Compound; Space group; System; Method; Remark; Result
SrLa2; I4/mmm; (110) surface, 13.2 Å film; DFT-HSE06; doubtful: it includes the strain energy of another functional's geometry; E_surf 0.58 J/m2
Ir-Co compound Ir3Co; P-6m2; (11-20) facet, 4.0 Å film; optB88-vdW; -; WF 4.60 eV
chromium antimony trisulfide (CrSbS3); Pnma; (001) facet, 18.8 Å film; r2SCAN+rVV10; -; maximum local spin moment 2.924 μ_B
Ti6C5O; C2/m; neutral Ti vacancy (V_Ti) (site 2 of 2), 36-atom cell, from the pure elements; DFT-HSE06; doubtful: it includes the strain energy of another functional's geometry; ΔE_f 7.04 eV
Ca-Ag-Ga compound CaAg2Ga2; I4/mmm; Sn on the Ga site (Sn_Ga), 1 in 18; PET-OMat-S (machine-learned potential); -; ΔE_sub 0.09 eV
ordered ScTe0.5Se0.5 (11-20); P-6m2; 7.7 Å film; r2SCAN+SOC; -; density of states within about 0.2 eV of the Fermi energy 0.756 states/eV per atom
GdLa2O3; P-3m1; (10-10) surface, 12.2 Å film; DFT-PBEsol; -; "mean nearest-neighbour (NN) spacing 2.380 angstrom; slab thickness between the outermost nuclei 11.02 angstrom; minimum atomic pair distance r_min 2.179 angstrom"
Ti5TaN6 (titanium tantalum nitride); C2/m; -; SOGGA; -; density of states within about 0.4 eV of the Fermi energy 0.431 states/eV per atom